{"formula": "adsorbed SiH4 on bare Mo(110)", "case": "coverage 0.89 × 10¹⁴ cm⁻², molecular state", "xc": "r2SCAN+rVV10", "remark": "partly dissociated, with a bond stretched by over 18%; at best metastable, as a reacted form is lower in r2SCAN+rVV10", "adsorbate net charge from Bader analysis [e]": -0.73, "adsorption-induced work function change [eV]": -0.13}
{"formula": "Sn(NMe2)4 adsorbed on bare C54-TiSi2(001)", "case": "coverage 0.64 × 10¹⁴ cm⁻², molecular state", "xc": "r2SCAN+rVV10", "remark": "partly dissociated, with a bond stretched by over 18%; the thin slab distorts; the surface is metastable, as it has a lower form; at best metastable, as a reacted form is lower in r2SCAN+rVV10", "adsorbate net charge from Bader analysis [e]": -0.67, "adsorption-induced work function change [eV]": -0.26}
{"formula": "atomic oxygen adsorbed on rhodium (211) with oxygen preadsorbed at 7.5 atoms/nm²", "case": "slab area 1.07 × 10⁻¹⁴ cm² per cell", "xc": "rev-vdW-DF2", "q_ads (Bader) [e]": -0.69, "work function change upon adsorption, ΔΦ [eV]": 0.17, "top harmonic vibrational frequency of the adsorbed species [cm^-1]": 481}
{"formula": "PH on the (0001) surface of ruthenium", "xc": "rev-vdW-DF2", "q_ads (Bader) [e]": -0.12, "adsorption-induced work function shift Δφ for a surface area of 1.02 nm² per adsorbate [eV]": -0.25, "top harmonic vibrational frequency of the adsorbed species [cm^-1]": 2249}
{"formula": "N2H4 adsorbed on bare α-quartz SiO2(0001), closed by siloxane bridges", "case": "coverage 0.70 per nm², intact", "xc": "r2SCAN+rVV10", "adsorbate net charge from Bader analysis [e]": 0.07, "shift in the local vacuum level above the surface upon adsorption [eV]": -0.55}
{"formula": "atomic Cl on beta-Si3N4(0001) with 6.0 OH/nm² and 6.0 NH/nm²", "case": "adsorbate density 0.67 nm^-2", "xc": "r2SCAN+rVV10", "remark": "a self-trapped state could be lower; the gap nearly closes, so it's sensitive to the cell and method; the surface is metastable, as it has a lower form", "adsorbate net charge from Bader analysis [e]": -0.74, "shift in the local vacuum level above the surface upon adsorption [eV]": 0.56, "adsorbate spin magnetic moment from Hirshfeld partitioning (absolute value) [μ_B]": 0.01}
{"formula": "AlI2 adsorbed on Cu(111)", "xc": "rev-vdW-DF2", "q_ads (Bader) [e]": 0.45, "adsorption-induced work function shift Δφ for a surface area of 0.9 nm² per adsorbate [eV]": 0.00, "top harmonic vibrational frequency of the adsorbed species [cm^-1]": 401}
{"formula": "AlH(N(CH3)3) surface species on Ir(111)", "xc": "rev-vdW-DF2", "remark": "a bond is so stretched that an adsorbate may be little more than its pieces", "q_ads (Bader) [e]": 1.82, "adsorption-induced work function shift Δφ for a surface area of 1.03 nm² per adsorbate [eV]": -2.61, "top harmonic vibrational frequency of the adsorbed species [cm^-1]": 3041}
{"formula": "adsorbed CH3CCHCCH on Ni/Si-terminated NiSi(111)", "xc": "rev-vdW-DF2", "q_ads (Bader) [e]": -2.53, "adsorption-induced work function shift Δφ for a surface area of 1.16 nm² per adsorbate [eV]": -0.61, "top harmonic vibrational frequency of the adsorbed species [cm^-1]": 2989}
{"formula": "SiOC(CH3)(CHC(CH3)(O)) surface species on Ni(111)", "xc": "rev-vdW-DF2", "q_ads (Bader) [e]": -0.04, "adsorption-induced work function shift Δφ for a surface area of 0.85 nm² per adsorbate [eV]": -0.90, "top harmonic vibrational frequency of the adsorbed species [cm^-1]": 3047}
{"formula": "aniline adsorbed on Si(100)-(2×1), with one NH2 and one H on each dimer, and every NH2 on the same side of the row", "case": "coverage 0.85 × 10¹⁴ cm⁻², molecular state", "xc": "r2SCAN+rVV10", "adsorbate net charge from Bader analysis [e]": 0.00, "shift in the local vacuum level above the surface upon adsorption [eV]": 0.13}
{"formula": "HfCl4 adsorbed at the bare (111) facet of Cu2O", "case": "coverage 0.81 × 10¹⁴ cm⁻², molecular state", "xc": "r2SCAN+rVV10", "remark": "partly dissociated, with a bond stretched by over 18%; the gap nearly closes, so it's sensitive to the cell and method; a bond of the surface opens", "adsorbate net charge from Bader analysis [e]": 0.05, "shift in the local vacuum level above the surface upon adsorption [eV]": 1.19}
{"formula": "H2O adsorbed on bare monoclinic ZrO2(001)", "case": "coverage 0.93 per nm², intact", "xc": "r2SCAN+rVV10", "remark": "the surface is metastable, as it has a lower form; at best metastable, as a reacted form is lower in r2SCAN+rVV10", "adsorbate net charge from Bader analysis [e]": 0.02, "shift in the local vacuum level above the surface upon adsorption [eV]": -0.48}
{"formula": "CH3 adsorbed on Al-terminated RuAl(100) precovered with 5.6 CH3 per nm²", "case": "1.07 nm² cell", "xc": "rev-vdW-DF2", "remark": "the layer rearranges into a higher form than its reference, and a lower one may exist", "q_ads (Bader) [e]": -0.74, "work function change upon adsorption, ΔΦ [eV]": 0.15, "top harmonic vibrational frequency of the adsorbed species [cm^-1]": 2985}